Calculated properties

| Compound | Space group | System | Method | Remark | Result |
|---|---|---|---|---|---|
| intermetallic ScNiSn | P6̄2m | r2SCAN structure | r2SCAN+SOC + Boltzmann transport with a constant mean free path | the same calculation in r2SCAN missed its lab check; so anisotropic that a polycrystal's value can lie far from the mean | apparent carrier concentration from the magnitude of the mean Hall coefficient at 295 K 0.366 ×10²² cm⁻³ |
| intermetallic CaMgPd | Pnma | r2SCAN structure, axes b < a < c | LAK + Boltzmann transport with a constant mean free path | the same calculation in r2SCAN missed its lab check | apparent carrier concentration from the magnitude of the mean Hall coefficient at 295 K 6.17 ×10²² cm⁻³; Hall mobility per nanometre of carrier mean free path (T = 295 K) 0.630 cm²/(V s) |
| lanthanum rhodium boride LaRh₃B₂ | P6/mmm | r2SCAN structure | LAK + Boltzmann transport with a constant mean free path | the same calculation in r2SCAN missed its lab check; so anisotropic that a polycrystal's value can lie far from the mean | apparent carrier concentration from the magnitude of the mean Hall coefficient at 295 K 1.64 ×10²² cm⁻³; Hall mobility per nanometre of carrier mean free path (T = 295 K) 3.52 cm²/(V s) |
| strontium nickel antimonide SrNi₂Sb₂ | I4/mmm | r2SCAN structure | r2SCAN + Boltzmann transport with a constant mean free path | this method missed its lab check | apparent carrier concentration from the magnitude of the mean Hall coefficient at 295 K 4.60 ×10²² cm⁻³; Hall mobility per nanometre of carrier mean free path (T = 295 K) 0.938 cm²/(V s) |
| intermetallic LaRhZn | Pnma | r2SCAN structure, axes b < a < c | PBEsol + Boltzmann transport with a constant mean free path | the same calculation in r2SCAN missed its lab check; so anisotropic that a polycrystal's value can lie far from the mean | apparent carrier concentration from the magnitude of the mean Hall coefficient at 295 K 1.70 ×10²² cm⁻³; Hall mobility per nanometre of carrier mean free path (T = 295 K) 1.53 cm²/(V s) |
| scandium copper silicide ScCu₂Si₂ | I4/mmm | r2SCAN structure | r2SCAN + Boltzmann transport with a constant mean free path | this method missed its lab check | apparent carrier concentration from the magnitude of the mean Hall coefficient at 295 K 3.80 ×10²² cm⁻³; Hall mobility per nanometre of carrier mean free path (T = 295 K) 0.892 cm²/(V s) |
| Pt3Ge2 | Cmcm | r2SCAN structure, axes a < c < b | r2SCAN+SOC + Boltzmann transport with a constant mean free path | the same calculation in r2SCAN missed its lab check | apparent carrier concentration from the magnitude of the mean Hall coefficient at 295 K 8.91 ×10²² cm⁻³; Hall mobility per nanometre of carrier mean free path (T = 295 K) 0.504 cm²/(V s) |
| shandite-type Rh₃In₂S₂ | - | r2SCAN structure | r2SCAN + Boltzmann transport with a constant mean free path | this method missed its lab check | apparent carrier concentration from the magnitude of the mean Hall coefficient at 295 K 1.20 ×10²² cm⁻³; Hall mobility per nanometre of carrier mean free path (T = 295 K) 2.54 cm²/(V s) |